* surface reaction SiH4* → SiH3* + H* over IrSi(011), Si-terminated, axes b < a < c, with a preadsorbed F density of 5.7 per nm², 1.57 nm² of surface per periodic cell: RPBE//rev-vdW-DF2 (remark: the surface itself rearranges; an adsorbed state may be short-lived; the layer rearranges into a lower form than its reference; the layer has a lower arrangement that the search missed; the saddle has no imaginary mode on a rigid slab) reverse activation barrier from the separately adsorbed products 0.91 eV
* the reaction H2O2* + O* → OOH* + OH* on Mo(110) precovered with 10.7 O per nm², 1.12 nm² cell: r2SCAN+rVV10//rev-vdW-DF2 (remark: the same calculation in rev-vdW-DF2 missed its lab check on clean surfaces' barriers; a bond is so stretched that an adsorbate may be little more than its pieces; a pose with a barely broken bond is lower; includes a transfer of charge that depends on the cell, and is probably overstated; an adsorbed state may be short-lived; the layer has a lower arrangement that the search missed; the layer rearranges into a higher form than its reference, and a lower one may exist; only an estimate, as no saddle converged) reverse activation barrier from the separately adsorbed products 1.14 eV
* SiH3CH3* dissociating into SiH2CH3* and H* on Ru/Si-terminated RuSi (CsCl type) (110) precovered with 8.2 CH3 per square nanometre, 0.97 nm² of surface per periodic cell: RPBE//rev-vdW-DF2 (remark: the surface itself rearranges; the layer rearranges into a higher form than its reference, and a lower one may exist) reverse activation barrier from the separately adsorbed products 0.40 eV, energy of the transition state relative to the gas-phase reactant 1.28 eV, energy of the transition state less that on the clean surface, both relative to the gas 1.76 eV
* the reaction SiH3CH3* → CH3* + SiH3* on Si-terminated C54-TiSi2(111) precovered with 17.6 Ti per nm², 1.36 nm² cell: optB88-vdW//rev-vdW-DF2 (remark: the same calculation in rev-vdW-DF2 missed its lab check on clean surfaces' barriers; the program warned about an electronic state; an adsorbed state may be short-lived; the barrier may be far too high, as the path may not begin at the reactant's lowest pose; the path may rise further; only an estimate, as no saddle converged; further bonds break past the saddle) reverse activation barrier from the separately adsorbed products 2.11 eV
* HCN* → CN* + H* on Al-precovered Al/Ir-terminated IrAl(110) (15.6 Al/nm²), 1.02 nm² of surface per periodic cell: r2SCAN+rVV10//rev-vdW-DF2 (remark: the same calculation in rev-vdW-DF2 missed its lab check on clean surfaces' barriers; the surface itself rearranges) reverse activation barrier from the separately adsorbed products 0.66 eV
* dissociation of adsorbed SiH2I2 into adsorbed SiHI2 and adsorbed H on Ni-terminated δ-Ni2Si(100), axes ordered b < a < c, at a CH2CHCH2 precoverage of 2.9 nm⁻², 1.05 nm² of surface per periodic cell: rev-vdW-DF2 (remark: this method missed its lab check on clean surfaces' barriers; the layer rearranges into a higher form than its reference, and a lower one may exist) reverse activation barrier from the separately adsorbed products 0.55 eV, energy of the transition state relative to the gas-phase reactant -1.34 eV, energy of the transition state less that on the clean surface, both relative to the gas 1.12 eV
* SiBr4(ads) → SiBr3(ads) + Br(ads) on Mo3Si(110) (Si termination, Si precoverage 11.8 nm⁻²), 1.35 nm² of surface per periodic cell: rev-vdW-DF2 (remark: this method missed its lab check on clean surfaces' barriers; the surface itself rearranges; the saddle is mainly another motion than the bond's breaking) reverse activation barrier from the separately adsorbed products 1.52 eV
* Si2H6* → 2 SiH3* on Si-terminated NbSi2(10-12) with 3.9 N(CH3)2/nm² preadsorbed, 1.53 nm² of surface per periodic cell: r2SCAN+rVV10//rev-vdW-DF2 (remark: the same calculation in rev-vdW-DF2 missed its lab check on clean surfaces' barriers; the layer rearranges into a higher form than its reference, and a lower one may exist; an earlier saddle may be higher; the top lies below the separated reactants or products) reverse activation barrier from the separately adsorbed products 0.68 eV, energy of the transition state relative to the gas-phase reactant -0.42 eV